Computed values

gas-phase electron-impact dissociative ionization e + CrO$_{2}$F$_{2}$ → CrO$_{2}$F⁺ + F + 2e
functional: CCSD(T)//ωB97X-D3(BJ)
remark: not checked against measurements; some of this molecule's thresholds have a large triples correction
thermochemical threshold energy at 0 K: 15.27 eV

gas-phase ion-pair formation e⁻ + AlCpCl2 → AlCl2⁻ + Cp⁺ + e⁻
functional: B2GP-PLYP-D3(BJ)//ωB97X-D3(BJ)
remark: not checked against measurements
thermochemical threshold energy at 0 K: 9.34 eV

the gas-phase dissociative electron attachment e⁻ + Ti(NMe2)(OH) → Ti(OH)⁻ + NMe2
functional: r²SCAN-D4//ωB97X-D3(BJ)
remark: not checked against measurements
thermochemical threshold energy at 0 K: 2.95 eV

gas-phase electron-impact dissociative ionization e + ZrCl$_{2}$I → ZrCl$_{2}$⁺ + I + 2e
functional: B2GP-PLYP-D3(BJ)//ωB97X-D3(BJ)
remark: not checked against measurements
thermochemical threshold energy at 0 K: 11.14 eV